r²SCAN+U predicts that AgMo(SO₄)₂ (space group C2/m) has a nearest-neighbour bond length d(S–O) of 1.44 Å, a nearest-neighbour bond length d(Mo–O) of 2.10 Å and a nearest-neighbour bond length d(Ag–O) of 2.40 Å.
r²SCAN+rVV10 gives Pd2SnO6 (space group C2/m) (at 300 K) a median group velocity of heat-carrying phonons along the direction of highest thermal conductivity of 3.7 km/s and a τ_median of heat carriers along the axis of largest κ of 15 ps.
r²SCAN+U gives InSnMoO6 (space group P42nm) (at 600 K) an intragranular κ_lat along the a axis (grain size 100 nm) of 5.4 W/(m K), a b-axis lattice thermal conductivity of a single 100 nm grain of 5.4 W/(m K) and an intragrain lattice thermal conductivity along c for a grain size of 100 nm of 5.7 W/(m K).
r²SCAN predicts that SrTeSe₂ (space group Pmn2₁) has a Kurtz–Perry effective second-harmonic generation coefficient dKP of 142 pm/V, a largest second-harmonic generation d coefficient for all-parallel polarisations of 233 pm/V and a Miller δ of 0.207 pm/V.
r²SCAN+U and HSE06 gives ferrous titanate (space group P1) (remark: signs depend on the cell's orientation) a piezoelectric modulus e11 of 0.28 C m⁻², a piezoelectric modulus e12 of -0.03 C m⁻², a piezoelectric modulus e13 of 0.15 C m⁻², a piezoelectric modulus e14 of 0.09 C m⁻², a piezoelectric modulus e15 of -0.14 C m⁻² and a piezoelectric modulus e16 of 0.12 C m⁻².
r²SCAN+rVV10 gives AgScZrSe4 (space group Imma) an isochoric specific heat capacity (298 K) of 0.297 J/g·K.
r²SCAN+rVV10 gives yellow-phase caesium lead iodide a 1D u_rms(Cs) at 298 K of 0.177 Å, a 1D u_rms(Pb) at 298 K of 0.154 Å and a 1D u_rms(I) at 298 K of 0.162 Å.
HSE gives Ba₂WN₃ (space group P1̄) an ε∞ of 5.93, a real part of the refractive index of 2.43, a birefringence δ of 0.222, a sub-bandgap reflectance of 0.174 and an electronic dipole polarizability of 17.6 Å³ per formula unit.